DFT results

| formula | symmetry | system | functional | remark | calculated bandgap [eV] |
|---|---|---|---|---|---|
| ordered GeSe0.5Te0.5 | - | free-standing 2D crystal | rev-vdW-DF2 | - | 0.61 |
| MnFe3PtNi | Pmm2 | - | HSE12 | - | 0.00 |
| InGa3Al3As7 | R3m, #160 | under biaxial strain of -1.5% in the (0001) plane | PBEsol | - | 0.40 |
| FePd2Cu | I4/mmm, #139 | 90° magnetic spiral | HSE06 | - | 0.00 |
| Sn3HfS3Se5 | P3m1, #156 | - | r²SCAN+rVV10 | - | 0.96 |
| Pd6CuAuIn2 | P-1, #2 | under biaxial strain of +1.6% in the (001) plane | HSE06 | - | 0.00 |
| MgCu2SiSSe3 | P1, #1 | ordered, space group P1, 67% unlike pairs | HSE06 | - | 2.37 |
| AuRhO2 | R-3m, #166 | [1-100], [0001] shear strain component = +5.4% | TASK | - | 0.73 |
| AgCu2GaTe4 | I-42m, #121 | - | LDA | - | 0.00 |
| YbBiO4 | I4_1/amd, #141 | at the lattice parameters of YbVO4 | HSE06 | 4f levels left out | 2.71 |
| Mn2FeCoNi2 | P3m1 | +3% shear strain between [11-20] and [1-100] | r2SCAN | - | 0.00 |
| ordered Mg0.8Zn0.2Se | R-3m, #166 | at the lattice parameters of Cd4ZnSe5 | PBEsol | - | 0.82 |